First-principles data

r2SCAN predicts that tetragonal WNi6Zn [P4/mmm] (biaxial ε_∥ = +2%, (001) plane) has a lowest zone-center optical phonon frequency (negative if imaginary) of 136.5 cm⁻¹.
MACE-MPA-0 (machine-learned potential) predicts that trigonal Mg6Au2Pd [P-3m1] has a ΔH_f of -0.45 eV per atom.
r2SCAN predicts that orthorhombic Au2GeTe3 [Imm2] has an electronic density of states near the Fermi level (within about 0.2 eV) of 0.229 states/eV per atom.
PBEsol predicts that orthorhombic KYLuF7 [Amm2] has a cell volume per atom of 16.4 Å3/atom.
rev-vdW-DF2 gives Li4IrCu [I422] an electronic density of states near the Fermi level (within about 0.2 eV) of 0.272 states/eV per atom.
r2SCAN gives hexagonal WRu2 [P6_3/mmc] a phonon resistivity ρ_ph perpendicular to c at T = 300 K of 17.14 micro-ohm cm, a phonon-induced electrical resistivity in the c direction at 300 K of 23.20 micro-ohm cm, an electron-phonon coupling constant λ of 0.762 and an electronic mean free path ℓ at 300 K of 4.020 nm.
MACE-MPA-0 (machine-learned potential) gives rhombohedral Sr2TlInBr6 [R3] a C44 of 7.72 GPa, a VRH Poisson's ratio of 0.351, a polycrystalline longitudinal elastic wave velocity v_l of 2.436 km s⁻¹, a transverse wave speed c_T in a polycrystalline solid of 1.166 km s⁻¹ and a Debye characteristic temperature from elastic data of 113.7 K.
BLYP gives orthorhombic Sr2P [Pnnm] an electronic density of states near the Fermi level (within about 0.2 eV) of 0.992 states/eV per atom.
HSE03 gives Ti4GaPb [P-6m2] (remark: without LO-TO splitting) a highest-frequency Γ mode without LO–TO splitting of 305 cm⁻¹.
HSE06 predicts that hexagonal ScAu5 [P-62m] (remark: doubtful: the average over energy may be far from the value at the Fermi level itself, and can even change the other way) has an electronic density of states near the Fermi level (within about 0.2 eV) of 0.414 states/eV per atom.
LDA predicts that Ba2OsBiO6 [R-3] (remark: not the ground state) has a largest atomic spin magnetic moment of 1.783 μ_B.
r2SCAN gives cubic Cu3Si [Pm-3m] a ρ of 7.808 g/cm3, an avg. NN distance r_NN of 2.543 Å, a unit-cell parameter a of 3.596 Å and a ⟨d_NN⟩ (Si site, 12-fold coordination) of 2.543 Å.
PBEsol gives trigonal KLi2LaP2 [P-3m1] a Debye characteristic temperature from elastic data of 350.2 K.
r2SCAN gives Gd3Pd2Rh4In3 [Imm2] a ΔH_f of -0.74 eV per atom.
PBEsol gives tetragonal AgIn2AsSe2 [I-4m2] (remark: without LO-TO splitting) a highest-frequency Γ mode without LO–TO splitting of 216 cm⁻¹.
SOGGA11 predicts that rhombohedral Sn3Ge3Pb2 [R3m] has a ΔH_f of 0.16 eV per atom.